DFT results

Calculations on HfV2S4 (P21212) with r2SCAN meta-GGA yield a formation energy of -1.51 eV/atom.
With r2SCAN+rVV10, we obtain for K3AgAu2Bi2 (C2/m) a volume of 30.4 Å³/atom.
Calculations on Ti4VS5 (P-6m2) with r2SCAN meta-GGA yield a density of 4.52 g/cm³, an energy above competing phases of 65 meV/atom, a cohesive energy of 5.34 eV/atom and a states at Fermi level of 0.27 per eV per atom.
With HSE06 hybrid DFT, we obtain for MgThF6 (Fm-3m) a computed band gap of 9.15 eV.
Calculations on Na2LiAlF6 (P21/c) with G0W0 from r2SCAN yield a computed excess of the least direct gap over the band gap by G0W0, before the exciton of 0.00 eV.
With DFT (PBE), we obtain for BaNb6S8 (R-3) a magnetic moment of 0.00 μB/atom.
With r2SCAN meta-GGA, we obtain for V3S4 (C2/m) (spin-unpolarized) a formation energy of -1.12 eV/atom.
Calculations on La3BiS6 (Pmn21) with r2SCAN+rVV10 yield a density of 5.52 g/cm³, an energy above competing phases of 9 meV/atom and a cohesive energy of 5.38 eV/atom.